AgI5Rb4 [#71]
functional: HSE06
calculated smallest direct gap: 3.476 eV

As2CoRe [#194]
functional: HSE06
calculated band gap: 0.0 eV

Hg2Mg5S7 [#119]
functional: PBEsol
remark: doubtful
mean electronic relative permittivity: 5.490
long-wavelength refractive index (mean over directions): 2.343

GeSc2Te4 [#119]
functional: r2SCAN
remark: doubtful: it includes the strain energy of another functional's geometry
energy relative to the R3m structure: 49.57 meV/atom

Al2Ca3In4 [#12]
functional: SG4
calculated band gap: 0.0 eV

La2VNiO6 [R-3], -0.5% biaxial strain in the (0001) plane
functional: HSE06
remark: not the ground state
net moment: 0.3 μB/atom

Ge4TiYZr4 [#83]
functional: HISS+SOC
calculated band gap: 0.0 eV

O8Sr3V2 [#166], under biaxial strain of +3% in the (0001) plane
functional: B1WC
calculated smallest direct gap: 5.333 eV
experimental value: unstrained O8Sr3V2 (rhombohedral, R-3m): optical gap = 3.85 eV (fundamental absorption boundary, optical absorption)

SnSi3C2Ge2 [P-4m2]
functional: HSE06
density of states within about 0.2 eV of the Fermi level: 0.146 states/eV per atom

Pb5SSe2Te2 [#166], R-3m ordered phase, 43% dissimilar pairs
functional: r2SCAN
remark: doubtful
mean electron mass: 0.24 m_e

ClH2La [#166]
functional: DD-r2SCANH
calculated smallest direct gap: 4.316 eV

Be3Se5TeZn3 [#156]
functional: PBEsol
mean electron mass: 0.16 m_e